Calculated properties

When one impact of a neutral 25 eV Kr atom on Si0.5Ge0.5(100)-(2×1), with one Cl on each dimer atom (incident along the normal, on a line that passes 0.53 Å from Cl 2.0 Å above the top and 1.22 Å from Ge at the top, slab at 0 K) is calculated with r2SCAN molecular dynamics (remark: one trajectory, not a mean), the Kr projectile depth at deepest penetration (from the topmost host atom, positive downward) is -2.49 angstrom, the smallest projectile–Cl internuclear distance during the collision is 1.83 angstrom, the max. recoil energy (target Si atoms) is 3.87 eV, the max. recoil energy (target Ge atoms) is 13.95 eV and the max. recoil energy (target Cl atoms) is 5.41 eV.